Simulation summary

We ran r²SCAN+rVV10 on orthorhombic AgBrHgS in Pmma, no. 51 (remark: has imaginary modes) and found that its most imaginary phonon frequency is -22 1/cm, its maximum phonon frequency is 345 1/cm and its highest zone-center longitudinal optical phonon frequency is 345 1/cm.

When hexagonal BaGe3O9Ti in P-6c2, no. 188 is calculated with r2SCAN meta-GGA (remark: has imaginary modes), the most imaginary phonon frequency is -29 1/cm and the maximum phonon frequency is 934 1/cm.